compound	method	result
cubic InSb(110) covered by cubic InP(110)	r2SCAN+rVV10 with HSE06 band edges	valence band discontinuity ΔEv (positive if higher in InP) -0.60 eV; conduction band discontinuity ΔEc (positive if higher in InP) 0.69 eV
tetragonal GeO2(100) covered by tetragonal MgF2(101)	r2SCAN+rVV10 with HSE06 band edges	valence band discontinuity ΔEv (positive if higher in MgF2) -2.79 eV; conduction band discontinuity ΔEc (positive if higher in MgF2) 3.09 eV